Computed values

crystal	system	theory	remark	effective d<sub>33</sub> of a film clamped by its substrate, along the film normal [pm/V]
polar Pca2₁ phase of HfO<sub>2</sub> with 6.25 cat.% Sr and compensating vacancies on 3.12% of O sites	coherently strained (111) film, 0% biaxial, disorder represented by one Hf<sub>30</sub>Sr<sub>2</sub>O<sub>62</sub> quasirandom cell, single ferroelectric domain, 1-axis long, 3-axis parallel to the fluorite-referenced polarization	r2SCAN meta-GGA	not checked against measurements	-3.72
wurtzite GaN alloyed with In at 8.33% of the cation sites	(0001) growth plane, -1% biaxial strain, one quasi-random Ga<sub>44</sub>In<sub>4</sub>N<sub>48</sub> simulation cell, free of domain walls	r2SCAN meta-GGA	the same calculation in r2SCAN+rVV10 missed its lab check	1.68
HfO<sub>2</sub>:Ti (Pca2₁, Ti on 6.25% of cation sites)	coherently strained (111) film, +2% biaxial, disorder represented by one Hf<sub>30</sub>Ti<sub>2</sub>O<sub>64</sub> quasirandom cell, single ferroelectric domain, 1-axis long, 3-axis parallel to the fluorite-referenced polarization	DFT-LDA	not checked against measurements	-0.22
polar orthorhombic (Pca21) HfO<sub>2</sub>	ε<sub>biax</sub> = -2%, (001) film, monodomain, axes: 1 long, 3 along P (P = 0 in fluorite)	DFT-LDA	not checked against measurements	-2.09
polar Pca2₁ phase of Hf<sub>0.5</sub>Zr<sub>0.5</sub>O<sub>2</sub> with 6.25 cat.% Er and compensating vacancies on 1.56% of O sites	coherently strained (111) film, -2% biaxial, disorder represented by one Hf<sub>15</sub>Zr<sub>15</sub>Er<sub>2</sub>O<sub>63</sub> quasirandom cell, single ferroelectric domain, 1-axis long, 3-axis parallel to the fluorite-referenced polarization	DFT-LDA	not checked against measurements	-2.93
wurtzite GaN alloyed with Sc at 25% of the cation sites	(0001) growth plane, -3% biaxial strain, one quasi-random Ga<sub>36</sub>Sc<sub>12</sub>N<sub>48</sub> simulation cell, free of domain walls	DFT (PBEsol)	the same calculation in r2SCAN+rVV10 missed its lab check	2.06
wurtzite AlN alloyed with B at 4.17% of the cation sites	(0001) growth plane, -3% biaxial strain, one quasi-random Al<sub>46</sub>B<sub>2</sub>N<sub>48</sub> simulation cell, free of domain walls	DFT (PBEsol)	the same calculation in r2SCAN+rVV10 missed its lab check	2.26
Mg and Ta co-doped wurtzite AlN (16.7% and 8.33% of cation sites, respectively)	(0001) growth plane, +2% biaxial strain, one quasi-random Al<sub>36</sub>Mg<sub>8</sub>Ta<sub>4</sub>N<sub>48</sub> simulation cell, free of domain walls	DFT-LDA	the same calculation in r2SCAN+rVV10 missed its lab check	12.79
wurtzite AlN alloyed with Sc at 50% of the cation sites	(0001) growth plane, -1% biaxial strain, one quasi-random Al<sub>24</sub>Sc<sub>24</sub>N<sub>48</sub> simulation cell, free of domain walls	r2SCAN+rVV10	not checked against measurements	24.04
wurtzite AlN with In on 16.7% of the cation sites	(0001) film at -3% biaxial strain, one quasi-random Al40In8N48 cell, single domain	r2SCAN+rVV10	this method missed its lab check	2.08
Mg and Ti co-doped wurtzite AlN (16.7% and 16.7% of cation sites, respectively)	(0001) growth plane, -2% biaxial strain, one quasi-random Al<sub>32</sub>Mg<sub>8</sub>Ti<sub>8</sub>N<sub>48</sub> simulation cell, free of domain walls	DFT (PBEsol)	the same calculation in r2SCAN+rVV10 missed its lab check	4.75
Ca and Ti co-doped wurtzite AlN (8.33% and 8.33% of cation sites, respectively)	(0001) growth plane, -3% biaxial strain, one quasi-random Al<sub>40</sub>Ca<sub>4</sub>Ti<sub>4</sub>N<sub>48</sub> simulation cell, free of domain walls	r2SCAN meta-GGA	the same calculation in r2SCAN+rVV10 missed its lab check	2.70
HfO<sub>2</sub>:Ti (Pca2₁, Ti on 12.5% of cation sites)	coherently strained (111) film, +2% biaxial, disorder represented by one Hf<sub>28</sub>Ti<sub>4</sub>O<sub>64</sub> quasirandom cell, single ferroelectric domain, 1-axis long, 3-axis parallel to the fluorite-referenced polarization	r2SCAN+rVV10	not checked against measurements	-4.30
polar orthorhombic (Pca21) Hf0.5Zr0.5O2 with Ba on 3.12% of the cation sites and compensating vacancies on 1.56% of the O sites	(111) film at 0% biaxial strain, one quasi-random Zr16Hf15BaO63 cell, single domain, axis 1 the long one and 3 along the polarization as counted from fluorite	r2SCAN meta-GGA	not checked against measurements	-2.97
wurtzite GaN alloyed with B at 4.17% of the cation sites	(0001) growth plane, -2% biaxial strain, one quasi-random Ga<sub>46</sub>B<sub>2</sub>N<sub>48</sub> simulation cell, free of domain walls	DFT-LDA	the same calculation in r2SCAN+rVV10 missed its lab check	1.21
polar Pca2₁ phase of HfO<sub>2</sub> with 3.12 cat.% Be and compensating vacancies on 1.56% of O sites	coherently strained (001) film, 0% biaxial, disorder represented by one Hf<sub>31</sub>BeO<sub>63</sub> quasirandom cell, single ferroelectric domain, 1-axis long, 3-axis parallel to the fluorite-referenced polarization	DFT-LDA	not checked against measurements	-4.83
wurtzite Al<sub>0.67</sub>Sc<sub>0.33</sub>N alloyed with Ga at 16.7% of the cation sites	(0001) growth plane, 0% biaxial strain, one quasi-random Al<sub>24</sub>Sc<sub>16</sub>Ga<sub>8</sub>N<sub>48</sub> simulation cell, free of domain walls	r2SCAN meta-GGA	the same calculation in r2SCAN+rVV10 missed its lab check	10.14
ZrO<sub>2</sub>, polar orthorhombic Pca21 structure, O sublattice 3.12% vacant with no charge compensation	epitaxial (001) film, +2% in-plane biaxial strain, Zr<sub>32</sub>O<sub>62</sub> supercell, single domain, 1 = long axis, 3 = direction of P with fluorite as reference	r2SCAN meta-GGA	not checked against measurements	-7.93
polar orthorhombic (Pca21) Hf0.5Zr0.5O2	(001) film at -1% biaxial strain, one quasi-random Hf16Zr16O64 cell, single domain, axis 1 the long one and 3 along the polarization as counted from fluorite	DFT (PBEsol)	not checked against measurements	-2.89
polar Pca2₁ phase of ZrO<sub>2</sub> with 3.12 cat.% Ba and compensating vacancies on 1.56% of O sites	coherently strained (001) film, -1% biaxial, disorder represented by one Zr<sub>31</sub>BaO<sub>63</sub> quasirandom cell, single ferroelectric domain, 1-axis long, 3-axis parallel to the fluorite-referenced polarization	DFT-LDA	not checked against measurements	-4.39
wurtzite GaN alloyed with Gd at 8.33% of the cation sites	(0001) growth plane, 0% biaxial strain, one quasi-random Ga<sub>44</sub>Gd<sub>4</sub>N<sub>48</sub> simulation cell, free of domain walls	r2SCAN+rVV10	this method missed its lab check	3.11
polar orthorhombic (Pca21) ZrO<sub>2</sub>	ε<sub>biax</sub> = 0%, (011) film, monodomain, axes: 1 long, 3 along P (P = 0 in fluorite)	DFT (PBEsol)	not checked against measurements	-1.90
polar orthorhombic (Pca21) ZrO2 with Sr on 3.12% of the cation sites and compensating vacancies on 1.56% of the O sites	(111) film at +3% biaxial strain, one quasi-random Zr31SrO63 cell, single domain, axis 1 the long one and 3 along the polarization as counted from fluorite	DFT-LDA	not checked against measurements	12.22
polar orthorhombic (Pca21) Hf0.5Zr0.5O2 with Ti on 12.5% of the cation sites	(001) film at +2% biaxial strain, one quasi-random Hf14Zr14Ti4O64 cell, single domain, axis 1 the long one and 3 along the polarization as counted from fluorite	DFT (PBEsol)	not checked against measurements	-9.11
wurtzite GaN with Zn on 8.33% of the cation sites and Hf on 8.33% of the cation sites	(0001) film at 0% biaxial strain, one quasi-random Ga40Zn4Hf4N48 cell, single domain	r2SCAN meta-GGA	the same calculation in r2SCAN+rVV10 missed its lab check	3.34
wurtzite GaN alloyed with Y at 16.7% of the cation sites	(0001) growth plane, +1% biaxial strain, one quasi-random Ga<sub>40</sub>Y<sub>8</sub>N<sub>48</sub> simulation cell, free of domain walls	DFT-LDA	the same calculation in r2SCAN+rVV10 missed its lab check	6.17
wurtzite GaN alloyed with Y at 8.33% of the cation sites	(0001) growth plane, 0% biaxial strain, one quasi-random Ga<sub>44</sub>Y<sub>4</sub>N<sub>48</sub> simulation cell, free of domain walls	r2SCAN+rVV10	this method missed its lab check	3.39
polar Pca2₁ phase of Hf<sub>0.5</sub>Zr<sub>0.5</sub>O<sub>2</sub> with 6.25 cat.% Lu and compensating vacancies on 1.56% of O sites	coherently strained (111) film, 0% biaxial, disorder represented by one Hf<sub>15</sub>Zr<sub>15</sub>Lu<sub>2</sub>O<sub>63</sub> quasirandom cell, single ferroelectric domain, 1-axis long, 3-axis parallel to the fluorite-referenced polarization	DFT (PBEsol)	not checked against measurements	-1.61
polar Pca2₁ phase of HfO<sub>2</sub> with 6.25 cat.% La and compensating vacancies on 1.56% of O sites	coherently strained (111) film, +2% biaxial, disorder represented by one Hf<sub>30</sub>La<sub>2</sub>O<sub>63</sub> quasirandom cell, single ferroelectric domain, 1-axis long, 3-axis parallel to the fluorite-referenced polarization	r2SCAN meta-GGA	not checked against measurements	-2.01
wurtzite AlN:Si with 6.25% cation-site substitution and 2.08% of cation sites vacant for charge compensation	(0001) growth plane, -3% biaxial strain, one quasi-random Al<sub>44</sub>Si<sub>3</sub>N<sub>48</sub> simulation cell, free of domain walls	r2SCAN+rVV10	this method missed its lab check	2.24
polar orthorhombic (Pca21) HfO2 with La on 6.25% of the cation sites and Ta on 6.25% of the cation sites	(001) film at -2% biaxial strain, one quasi-random Hf28La2Ta2O64 cell, single domain, axis 1 the long one and 3 along the polarization as counted from fluorite	r2SCAN meta-GGA	not checked against measurements	-1.96
wurtzite Al<sub>0.75</sub>Sc<sub>0.25</sub>N alloyed with Y at 8.33% of the cation sites	(0001) growth plane, +1% biaxial strain, one quasi-random Al<sub>32</sub>Sc<sub>12</sub>Y<sub>4</sub>N<sub>48</sub> simulation cell, free of domain walls	DFT-LDA	the same calculation in r2SCAN+rVV10 missed its lab check	15.68